First-principles data

| Compound | Space group | Functional | Result |
|---|---|---|---|
| Nb2CoGe | #11 | r2SCAN | 4d-projected local density of states at the Fermi level per eV per niobium atom 0.73; 3d-projected local density of states at the Fermi level per eV per cobalt atom 0.83; 4s-projected local density of states at the Fermi level per eV per germanium atom 0.014; 4p-projected local density of states at the Fermi level per eV per germanium atom 0.15 |
| Ni3S4 | C2/m | r2SCAN | 3d-projected local density of states at the Fermi level per eV per nickel atom 0.43; 3p-projected local density of states at the Fermi level per eV per sulfur atom 0.49 |
| Ag6Zn6Ga | #191 | r2SCAN | 4d-projected local density of states at the Fermi level per eV per silver atom 0.036; 3d-projected local density of states at the Fermi level per eV per zinc atom 0.005; 4s-projected local density of states at the Fermi level per eV per gallium atom 0.088; 4p-projected local density of states at the Fermi level per eV per gallium atom 0.50 |
| VRhSb | #216 | r2SCAN | 3d-projected local density of states at the Fermi level per eV per vanadium atom 1.35; 4d-projected local density of states at the Fermi level per eV per rhodium atom 0.19; 5s-projected local density of states at the Fermi level per eV per antimony atom 0.036; 5p-projected local density of states at the Fermi level per eV per antimony atom 0.13 |
| Fe2CoIr5 | #139 | r2SCAN | 3d-projected local density of states at the Fermi level per eV per iron atom 0.57; 3d-projected local density of states at the Fermi level per eV per cobalt atom 0.74; 5d-projected local density of states at the Fermi level per eV per iridium atom 0.95 |
| Sc2PdZn5 | Cmcm | r2SCAN | 3d-projected local density of states at the Fermi level per eV per scandium atom 0.78; 4d-projected local density of states at the Fermi level per eV per palladium atom 0.14; 3d-projected local density of states at the Fermi level per eV per zinc atom 0.008 |
| La2AgBi | #123 | r²SCAN+rVV10 | 5d-projected local density of states at the Fermi level per eV per lanthanum atom 0.90; 4f-projected local density of states at the Fermi level per eV per lanthanum atom 0.097; 4d-projected local density of states at the Fermi level per eV per silver atom 0.039; 6s-projected local density of states at the Fermi level per eV per bismuth atom 0.010; 6p-projected local density of states at the Fermi level per eV per bismuth atom 0.13 |
| Sr4Sn2N | I41/amd | r2SCAN | 4d-projected local density of states at the Fermi level per eV per strontium atom 0.23; 5s-projected local density of states at the Fermi level per eV per tin atom 0.066; 5p-projected local density of states at the Fermi level per eV per tin atom 0.56; 2p-projected local density of states at the Fermi level per eV per nitrogen atom 0.074 |
| InGa2Sn2 | #127 | r2SCAN | 5s-projected local density of states at the Fermi level per eV per indium atom 0.12; 5p-projected local density of states at the Fermi level per eV per indium atom 0.43; 4s-projected local density of states at the Fermi level per eV per gallium atom 0.14; 4p-projected local density of states at the Fermi level per eV per gallium atom 0.29; 5s-projected local density of states at the Fermi level per eV per tin atom 0.095; 5p-projected local density of states at the Fermi level per eV per tin atom 0.38 |
| VRh2Pt | Ama2 | r2SCAN | 3d-projected local density of states at the Fermi level per eV per vanadium atom 0.72; 4d-projected local density of states at the Fermi level per eV per rhodium atom 0.83; 5d-projected local density of states at the Fermi level per eV per platinum atom 0.55 |
| Hf4ZnInC2 | #187 | r2SCAN | 5d-projected local density of states at the Fermi level per eV per hafnium atom 0.61; 3d-projected local density of states at the Fermi level per eV per zinc atom 0.016; 5s-projected local density of states at the Fermi level per eV per indium atom 0.028; 5p-projected local density of states at the Fermi level per eV per indium atom 0.17; 2p-projected local density of states at the Fermi level per eV per carbon atom 0.086 |
| Hf3MnNi12 | #123 | r2SCAN | 5d-projected local density of states at the Fermi level per eV per hafnium atom 0.12; 3d-projected local density of states at the Fermi level per eV per manganese atom 0.24; 3d-projected local density of states at the Fermi level per eV per nickel atom 0.26 |
| ThIn | Pbcm | r2SCAN | 6d-projected local density of states at the Fermi level per eV per thorium atom 0.90; 5f-projected local density of states at the Fermi level per eV per thorium atom 0.25; 5s-projected local density of states at the Fermi level per eV per indium atom 0.019; 5p-projected local density of states at the Fermi level per eV per indium atom 0.38 |
| ScTe4 | #124 | r²SCAN+rVV10 | 3d-projected local density of states at the Fermi level per eV per scandium atom 0.32; 5s-projected local density of states at the Fermi level per eV per tellurium atom 0.015; 5p-projected local density of states at the Fermi level per eV per tellurium atom 0.34 |
| Ti3PdN | I4/mcm | r2SCAN | 3d-projected local density of states at the Fermi level per eV per titanium atom 0.71; 4d-projected local density of states at the Fermi level per eV per palladium atom 0.21; 2p-projected local density of states at the Fermi level per eV per nitrogen atom 0.030 |
| Sr2Au4InSn3 | #115 | r2SCAN | 4d-projected local density of states at the Fermi level per eV per strontium atom 0.40; 5d-projected local density of states at the Fermi level per eV per gold atom 0.10; 5s-projected local density of states at the Fermi level per eV per indium atom 0.11; 5p-projected local density of states at the Fermi level per eV per indium atom 0.42; 5s-projected local density of states at the Fermi level per eV per tin atom 0.054; 5p-projected local density of states at the Fermi level per eV per tin atom 0.50 |
| Sc4Ir3Zn | #166 | r2SCAN | 3d-projected local density of states at the Fermi level per eV per scandium atom 0.27; 5d-projected local density of states at the Fermi level per eV per iridium atom 0.16; 3d-projected local density of states at the Fermi level per eV per zinc atom 0.010 |
| GdNi2As2 | I4/mmm | r2SCAN | 5d-projected local density of states at the Fermi level per eV per gadolinium atom 0.33; 4f-projected local density of states at the Fermi level per eV per gadolinium atom 0.064; 3d-projected local density of states at the Fermi level per eV per nickel atom 0.40; 4s-projected local density of states at the Fermi level per eV per arsenic atom 0.023; 4p-projected local density of states at the Fermi level per eV per arsenic atom 0.19 |
| PdZn3 | I4/mmm | r2SCAN | 4d-projected local density of states at the Fermi level per eV per palladium atom 0.16; 3d-projected local density of states at the Fermi level per eV per zinc atom 0.006 |
| Ti6PtSe2 | P-62m | r2SCAN | 3d-projected local density of states at the Fermi level per eV per titanium atom 0.61; 5d-projected local density of states at the Fermi level per eV per platinum atom 0.16; 4p-projected local density of states at the Fermi level per eV per selenium atom 0.040 |
| La3RhAg2In3 | #189 | r2SCAN | 5d-projected local density of states at the Fermi level per eV per lanthanum atom 1.12; 4f-projected local density of states at the Fermi level per eV per lanthanum atom 0.12; 4d-projected local density of states at the Fermi level per eV per rhodium atom 0.69; 4d-projected local density of states at the Fermi level per eV per silver atom 0.058; 5s-projected local density of states at the Fermi level per eV per indium atom 0.028; 5p-projected local density of states at the Fermi level per eV per indium atom 0.72 |
| GaNbS2 | P-6m2 | r2SCAN | 4s-projected local density of states at the Fermi level per eV per gallium atom 0.017; 4p-projected local density of states at the Fermi level per eV per gallium atom 0.14; 4d-projected local density of states at the Fermi level per eV per niobium atom 0.18; 3p-projected local density of states at the Fermi level per eV per sulfur atom 0.035 |
| BiMg2IrO8 | #65 | r2SCAN | 6s-projected local density of states at the Fermi level per eV per bismuth atom 0.003; 6p-projected local density of states at the Fermi level per eV per bismuth atom 0.008; 5d-projected local density of states at the Fermi level per eV per iridium atom 0.56; 2p-projected local density of states at the Fermi level per eV per oxygen atom 0.14 |
| Sr2AgAl7 | #99 | r2SCAN | 4d-projected local density of states at the Fermi level per eV per strontium atom 0.24; 4d-projected local density of states at the Fermi level per eV per silver atom 0.039; 3p-projected local density of states at the Fermi level per eV per aluminum atom 0.20 |